LiNbO<sub>2</sub> (P6<sub>3</sub>/mmc), elements: metals
functional: r²SCAN
E<sub>form</sub> of the lowest-energy stoichiometric antisite pair: 4.99 eV